V3Si2O7 (space group C2/m) by r²SCAN+U => shear modulus G 46 GPa, E 115 GPa